Computed values

formula	space group	system	functional	remark	distance between Ni and its nearest neighbor O in the +2 charge state [Å]	magnitude of the Ni displacement from its lattice site for defect charge +2 [Å]	distance between Ni and its nearest neighbor O in the -1 charge state [Å]	magnitude of the Ni displacement from its lattice site for defect charge -1 [Å]
rutile SnO₂	P4₂/mnm	point defect Ni_Sn	r2SCAN meta-GGA	this charge state isn't settled	1.83	0.21	1.93	0.00